Calculated properties

compound & symmetry & functional & electric field gradient V$_{zz}$ at La [×10²¹ V/m²] & EFG asymmetry parameter η at the La site & La quadrupolar coupling constant C$_Q$ (absolute value) [MHz] & highest zero-field quadrupole resonance frequency of the La nuclei [MHz] & electric field gradient V$_{zz}$ at Pd [×10²¹ V/m²] & EFG asymmetry parameter η at the Pd site \\
\hline
La-Mg-Pd compound LaMg$_9$Pd$_2$ & I4$_1$/amd, no. 141 & r²SCAN & -3.04 & 0.00 & 15.1 & 3.24 & -2.12 & 0.11 \\